Crystal  Symmetry  Case  Method  Result
cesium copper fluoride (Cs2CuF6)  I4/mmm  -  HSE  calculated band-gap energy 1.98 eV
hafnium nickel palladium arsenide (Hf3NiPd3As4)  Pm  -  r²SCAN  shear elastic modulus 58.1 GPa; Young's modulus 153 GPa; Poisson coefficient 0.32; crystal density 10.5 g/cm^3; bulk modulus (K) 138 GPa; universal anisotropy index (5G_V/G_R + K_V/K_R − 6) 0.21
CaMnF5  C2/c  -  r2SCAN+U  K_0 74 GPa
francium gold neptunium telluride (FrAuNpTe3)  Cmcm  -  r2SCAN+rVV10 shifted to the HSE06 gap  RI (long-wavelength limit) 2.90; high-frequency dielectric constant 8.40; real part of the complex refractive index at 589 nm 2.97; Δn (long-wavelength limit) 0.495; birefringence at 589 nm 0.571; direct-transition absorption onset at α = 1 × 10⁴ cm⁻¹ 1.51 eV
Li4CoGeO6  C2  -  r2SCAN+U  μ_0M 0.12 T
B33 HfPt  -  -  r²SCAN  ε_1 at 633 nm -0.69; imaginary part of the relative permittivity at 633 nm 20
Fr2Tl3Br5  C2/m  -  r2SCAN+rVV10  volume per atom 41.4 Å³/atom
titanium chromium silicide (Ti4Cr2Si5)  Ibam  -  r²SCAN  maximum sphere-projected spin moment 1.54 Bohr magnetons; ΔE (lowest non-altermagnetic order minus lowest altermagnetic order) -18 meV per magnetic atom
CsRb3Np2S6  C2/m  -  r2SCAN+rVV10  electron effective mass 43.00 mₑ
SrMo3(BO3)4  P1  -  r2SCAN+U  elastic constant C45 13.5 GPa; elastic constant C46 -1.5 GPa; elastic constant C56 -4.8 GPa
NiRuSi2  P21  99Ru Mössbauer spectrum  r²SCAN  Ru isomer shift relative to Ru metal -0.39 mm/s; eQV_zz(Ru) -0.14 mm/s; electric field gradient V_zz at Ru -1.77 ×10²¹ V/m²; EFG asymmetry (Ru) 0.65
PbCo(SeO3)2  Pna2_1  -  HSE  calculated band-gap energy 4.03 eV